compound	case	functional	remark	result
gaseous bis(cyclopentadienyl)dihydridotungsten (WCp2H2)	C atom (bonded to H, 2 C and W; one of 10 alike), free molecule	PBEsol ΔSCF on r²SCAN+rVV10 geometries	its lab check passed, but lacked some of these elements	C 1s binding energy (referenced to the vacuum level, calibrated to one measured line) 290.29 eV; shift in C 1s core ionisation energy relative to carbon attached to 4 H in CH4 gas -0.55 eV
gaseous GaEt2Cl	name: chlorodiethylgallium	ωB97M-V//ωB97X-D3(BJ)	-	vertical IE 9.45 eV
gas-phase dissociation TaF5(py) → TaF5 + pyridine	py: pyridine	ωB97M-V//ωB97X-D3(BJ)	not checked against measurements	bond dissociation energy at 0 K 1.47 eV
SnO2(110) (rutile, fluorinated, F coverage 9.3 nm⁻²)	reaction Sn* + 4 F* + 4 Sn(acac)2(g) → Sn vacancy + Sn(acac)4(g) + 4 SnF(acac)(g) at a top Sn atom (originally bonded to 5 O and 1 F), periodic surface cell, 1.29 nm² in area	HSE06-D3(BJ)//r²SCAN+rVV10	r2SCAN+rVV10 missed its lab check on which materials etch; sensitive to the slab's thickness	total reaction energy per atom removed 5.30 eV
Al(CH3)2_ads on ruthenium (10-15)	-	optB88-vdW//rev-vdW-DF2	the same calculation in rev-vdW-DF2 missed its lab check; some starts fell apart, so it may be short-lived	energy of formation from Al(s), CH4(g) and H2(g) -1.41 eV
the aqueous equilibrium [Co(C6H5N3)(H2O)5]²⁺ ⇌ [Co(C6H4N3)(H2O)5]⁺ + H⁺	ligand, in any protonation state: benzotriazole	LC-ωPBE-D3(BJ)/SMD//B3LYP-D4 with no outer waters and a literature proton hydration energy	the same calculation in ωB97M-V/SMD missed its lab check; the method's mean absolute error on like measurements is 4.1 log units	pKa (25 °C) 7.8
glassy In2O3	O atom (bonded to 3 In; to 4 In without the defect; 1.65 Å from the defect) at an O vacancy (charge +2; the missing O was bonded to 4 In; nearest metals In at 1.9 Å, In at 2.3 Å, In at 2.6 Å, In at 2.8 Å and In at 3.0 Å)	r2SCAN meta-GGA	such values missed their lab check; a learned potential made the glass	electric quadrupole coupling constant C_Q of the O-17 nucleus 3.35 MHz; asymmetry parameter of the nuclear quadrupole interaction 0.62
gaseous Al(CF3)2	name: bis(trifluoromethyl)aluminium	ωB97X-D3(BJ)	-	central atom–ligand distance d(Al–C) 2.048 Å; C–Al–C interatomic angle 110 degrees
dissociative ionization of gaseous SbOBr into SbBr + O⁺ + 2 e⁻ by electron impact	-	B2GP-PLYP-D3(BJ)//ωB97X-D3(BJ)	not checked against measurements	0 K thermochemical threshold energy 18.12 eV
scission of surface-bound Mo(CH2CHCH2)(CO) into surface-bound Mo(CH2CHCH2) and CO on Mo(111)	-	r²SCAN+rVV10//rev-vdW-DF2	the same calculation in rev-vdW-DF2 missed its lab check; the saddle has no imaginary mode on a rigid slab	activation barrier relative to the adsorbed reactant 0.03 eV
SiGe (F-43m) with Bi on 0.926% of the Si sites (2.2×10²⁰ cm⁻³)	ordered alloy, periodic array of neutral dopants, at the undoped r2SCAN lattice, no spin-orbit coupling	TASK on r²SCAN geometries	not checked against measurements	ratio of free-electron concentration to dopant concentration 1
non-polar orthorhombic (Pbcn) HfO2 with Zr on 50% of the cation sites, with the dopants filling adjacent cation planes in turn, normal to the polar phase's a axis	Hf16Zr16O64 supercell, zero stress	r²SCAN+rVV10	not checked against measurements	ΔE vs. Pca2_1 89.2 meV per formula unit